First-principles data

When an O atom (bonded to 2 Ga and 1 Zn; 3.68 Å from the defect) at an O vacancy (charge +2; the missing O was bonded to 1 In and 2 Ga; nearest metals Ga at 2.1 Å, Ga at 2.3 Å, In at 3.2 Å, In at 3.4 Å and Ga at 3.5 Å) in amorphous In-Ga-Zn-O (In:Ga:Zn = 1:2:1) is calculated with DFT (r2SCAN) (remark: such values missed their lab check; a learned potential made the glass; the structure isn't a minimum in HSE06; includes a lasting rearrangement of the glass), the ¹⁷O quadrupolar coupling constant C_Q is 3.97 MHz and the η_Q is 0.07.